formula; space group; case; method; remark; result
SrPtCu4 intermetallic; P-6m2; -; TM; -; density of states within about 0.4 eV of the Fermi energy 0.290 states/eV per atom
Ti4Mn3Ir intermetallic; Pmmm; -; vdW-DF-cx; -; "density of states within about 0.4 eV of the Fermi energy 0.845 states/eV per atom; near-EF spin polarization -24.60 %; maximum spin magnetic moment on a single atom 0.521 μ_B"
LiVO2; I41/amd; neutral Li-on-V antisite, 32-atom cell; PBEsol; -; "density of states within about 0.4 eV of the Fermi energy 0.456 states/eV per atom; near-EF spin polarization -0.29 %; net μ_spin per cell 1.473 μ_B; maximum spin magnetic moment on a single atom 1.077 μ_B"
V10Mn intermetallic; C2/m; -; r²SCAN+rVV10; -; density of states within about 0.4 eV of the Fermi energy 1.352 states/eV per atom
ScHf5Si4 (scandium hafnium silicide); P4/m; -; r²SCAN+SOC; -; density of states within about 0.4 eV of the Fermi energy 0.661 states/eV per atom
Cr2Co3Ni3 intermetallic; Pmmm; Mn dopant on a Ni site (next to 6 Co, 4 Cr and 2 Ni), 1 in every 12 substituted; PBEsol; doubtful; "density of states within about 0.4 eV of the Fermi energy 1.167 states/eV per atom; near-EF spin polarization 58.81 %; net μ_spin per cell 2.22 μ_B; maximum spin magnetic moment on a single atom 1.877 μ_B"
BaAu3Ge (barium gold germanide); P4/nmm; In dopant on an Au site (site 1 of 3), 8.33% In substitution; PBEsol; -; density of states within about 0.4 eV of the Fermi energy 0.407 states/eV per atom
ZrTiNbN3; I4mm; neutral Nb vacancy, 30-atom cell; r²SCAN; -; density of states within about 0.4 eV of the Fermi energy 0.306 states/eV per atom
CaCuAs; P-6m2; neutral As vacancy, 24-atom cell; r²SCAN+D3(BJ); -; density of states within about 0.4 eV of the Fermi energy 0.271 states/eV per atom
WC-type tantalum(III) nitride; -; H dopant on a N site, 1 in every 18 substituted; r²SCAN+rVV10; -; density of states within about 0.4 eV of the Fermi energy 0.206 states/eV per atom
Y2MnPt3Al4 intermetallic; P-4m2; -; PBEsol; doubtful: it relaxed to a cell whose proportions differ from the given one's by over 8%; "density of states within about 0.4 eV of the Fermi energy 0.634 states/eV per atom; near-EF spin polarization -10.46 %; maximum spin magnetic moment on a single atom 2.715 μ_B"
Zr4InN2 (zirconium indium nitride); Cmcm; Zn dopant on an In site, 1 in every 4 substituted; r²SCAN; -; density of states within about 0.4 eV of the Fermi energy 0.362 states/eV per atom